Calculated properties

r2SCAN+rVV10 with HSE06 band edges run on KLuS2 (10-11)/TiO2 (100) [P42/mnm] stack finished: valence band offset (KLuS2 relative to TiO2) = 2.39 eV, conduction band offset (KLuS2 relative to TiO2) = 2.30 eV
r2SCAN+rVV10 with HSE06 band edges run on Fm-3m LiBr(100) on F-43m GaAs(100), fit 2 finished: valence band offset (LiBr relative to GaAs) = -2.70 eV, conduction band offset (LiBr relative to GaAs) = 2.12 eV
r2SCAN+rVV10 with HSE06 band edges run on BeO (10-10)/rhombohedral Ga2O3 (10-11) stack finished: valence band offset (BeO relative to Ga2O3) = 0.330 eV, conduction band offset (BeO relative to Ga2O3) = 5.29 eV
r2SCAN+rVV10 with HSE06 band edges run on R-3m CaGa2As2(11-20) on Pbcn CaB2O4(101) finished: valence band offset (CaGa2As2 relative to CaB2O4) = 4.93 eV, conduction band offset (CaGa2As2 relative to CaB2O4) = -1.89 eV